First-principles data

Task: estimate the optB88-vdW result for a 2D form of ScGeBiTe4 (space group R3m, No. 160) (1-layer-thick film) (remark: doubtful).
Answer: ionization energy 5.96 eV

Task: estimate the hybrid DFT (HSE06) result for Va_{I}^0 (next to 3 Ge) in a sheet of SrGe2I6 (27-atom supercell).
Answer: ionization energy 4.77 eV

Task: estimate the r2SCAN+D3(BJ) result for a 2D form of AsNbO4 (space group P-1, No. 2) (1-layer-thick film).
Answer: ionization energy 6.71 eV

Q: What does hybrid DFT (HSE06) give for SnMnTl2Te4 (100) (space group I-42m, No. 121) (12.6 Å slab) (remark: not the ground state)?
A: The ionization energy is 5.73 eV.

Q: What does HSE12s give for a 2D form of Sb2S3 (space group P-1, No. 2) (2-layer stack)?
A: The ionization energy is 6.09 eV.

Task: estimate the DFT (r2SCAN) result for a thin film exposing the (11-20) face of RaO (approx. thickness 12 Å, Ba instead of the outermost Ra).
Answer: ionization energy 2.06 eV

Q: What does hybrid DFT (HSE06) give for ordered Hg0.25Zn0.75Te (010) (space group Cm, No. 8) (10.9 Å slab)?
A: The ionization energy is 5.60 eV.

Task: estimate the DFT (r2SCAN) result for Hg2Cd3S2Te3 (010) (space group Cm, No. 8) (6.6 Å slab).
Answer: ionization energy 5.59 eV

Task: estimate the DFT (r2SCAN) result for In3PAs2 (100) (space group I-4m2, No. 119) (4.3 Å slab).
Answer: ionization energy 5.34 eV

Q: What does DFT (LDA) give for the (010) surface of Ga2AlBAs4 (space group Cm) (9.6 Å film)?
A: The ionization energy is 5.08 eV.

Q: What does TPSS give for Y2MgBaO5 (100) (space group Immm, No. 71) (5.6 Å slab)?
A: The ionization energy is 3.73 eV.

Q: What does DFT-PBEsol give for AgLaSrSe3 (010) (space group P21/m, No. 11) (8.5 Å slab)?
A: The ionization energy is 4.94 eV.

Task: estimate the r2SCAN+D3(BJ)-ATM result for the (11-20) surface of CdZn3Se2Te2 (space group P3m1) (4.2 Å film).
Answer: ionization energy 6.04 eV

Task: estimate the DFT-PBEsol result for the (010) surface of InAlPAs (space group Cm) (4.1 Å film).
Answer: ionization energy 5.54 eV

Q: What does DFT (r2SCAN) give for PdCaBN (100) (space group P4/nmm, No. 129) (9.3 Å slab)?
A: The ionization energy is 3.09 eV.

Task: estimate the DFT-PBEsol result for Zn3MgSe3Te (11-20) (space group R3m, No. 160) (10.3 Å slab).
Answer: ionization energy 5.50 eV

Task: estimate the DFT (LDA) result for Al2InNAs2 (11-20) (space group P3m1, No. 156) (3.9 Å slab).
Answer: ionization energy 5.46 eV

Q: What does DFT (r2SCAN) give for the (110) facet of carbon nitride imide (HC2N3) (3.9 Å slab)?
A: The ionization energy is 6.64 eV.

Q: What does HISS give for a sheet of HfS2?
A: The ionization energy is 7.49 eV.

Task: estimate the MS1 result for a 2D form of CrInS3 (space group Cmc21, No. 36) (2-layer stack).
Answer: ionization energy 6.33 eV

Q: What does hybrid DFT (HSE06) give for the (010) surface of BeZnS2 (space group Pmc21) (18.8 Å film)?
A: The ionization energy is 6.62 eV.

Q: What does hybrid DFT (HSE06) give for the (11-20) surface of Sr3Bi2 (space group P-3m1) (8.4 Å film)?
A: The ionization energy is 3.59 eV.

Task: estimate the DFT-PBEsol result for the (010) surface of LiMgInO3 (space group Imm2) (10.7 Å film).
Answer: ionization energy 5.46 eV

Q: What does WC give for the (100) surface of Li4OBr2 (space group I4/mmm) (5.8 Å film)?
A: The ionization energy is 5.59 eV.

Task: estimate the DFT (r2SCAN) result for a (11-20) film of Rb4BeP2 (about 9 Å thick (on the ordered crystal's own axes), with Sn for the outermost Be).
Answer: ionization energy 2.69 eV

Q: What does DFT (LDA) give for ordered Mg0.2Zn0.8O (010) (space group Immm, No. 71) (4.3 Å slab)?
A: The ionization energy is 5.26 eV.

Task: estimate the DFT (r2SCAN) result for Cu2SrSiS4 (100) (space group I-42m, No. 121) (6.1 Å slab).
Answer: ionization energy 5.03 eV

Task: estimate the TASK result for ordered BaSe0.5Te0.5 (110) (space group P4/mmm, No. 123) (6.8 Å slab).
Answer: ionization energy 4.42 eV

Q: What does PBEsol+D3(BJ) give for ordered Mg0.5Zn0.5Te (110) (space group I-42d, No. 122) (15.5 Å slab)?
A: The ionization energy is 5.51 eV.

Task: estimate the hybrid DFT (HSE06) result for AlInCu2Se4 (100) (space group I-42m, No. 121) (14.2 Å slab).
Answer: ionization energy 5.13 eV

Q: What does DFT (LDA) give for ordered Mg0.5Zn0.5Se (110) (space group I-42d, No. 122) (8.2 Å slab)?
A: The ionization energy is 6.19 eV.

Task: estimate the hybrid DFT (HSE06) result for a thin film exposing the (001) face of CdNaRbO2 (~7 Å thick, indexed on the ordered crystal's axes).
Answer: ionization energy 4.45 eV